Computed values

When the Cr(CO)4⁻ + N2 dissociation channel of gas-phase Cr(CO)4(N2)⁻ is calculated with ωB97M-V//ωB97X-D3(BJ) (remark: not checked against measurements), the 0 K dissociation energy is 0.93 eV.

When the gas-phase dissociation W(CO)5(NMe3)⁺ → W(CO)4(NMe3)⁺ (rearranged) + CO is calculated with ωB97M-V//ωB97X-D3(BJ) (remark: not checked against measurements; far from the other functionals), the 0 K dissociation energy is 1.40 eV.

We ran ωB97M-V//ωB97X-D3(BJ) on the gas-phase dissociation IrCp(NCMe)⁺ (rearranged) → IrCp⁺ + MeCN (NCMe: acetonitrile) (remark: not checked against measurements) and found that its 0 K dissociation energy is 2.53 eV.

We ran ωB97M-V//ωB97X-D3(BJ) on the gas-phase dissociation SnMe3(NiPr2)⁻ → SnMe3 + NiPr2⁻ (remark: not checked against measurements; the ion is at best metastable) and found that its 0 K dissociation energy is 1.39 eV.